DFT results

r2SCAN run on Ag2 Au3 (space group P4/m) finished: reflection dip wavelength λ_dip = 450 nm, reflectance at the local minimum of the reflection spectrum = 37 %
r2SCAN run on Cu2 Sn1 Ti1 (space group P4/mmm) finished: reflection dip wavelength λ_dip = 540 nm, reflectance at the local minimum of the reflection spectrum = 39 %